Crystal & Space group & Functional & Result \\
\hline
Al$_{3}$MgCa$_{2}$ & #166 & PBEsol & elastic tensor component C$_{33}$ 111.5 GPa; elastic tensor component C$_{44}$ 36.13 GPa; Drude ħω_p (rms average over x, y and z) 5.713 eV; in-plane Drude plasma frequency 6.130 eV; intraband plasma frequency ω$_{p}$ (E ∥ c) 4.769 eV; (ρλ)_avg over directions 11.32 10⁻¹⁶ Ω m² \\
low-pressure Mg$_{3}$BN$_{3}$ & - & WC & ΔH$_{f}$ -1.04 eV per atom \\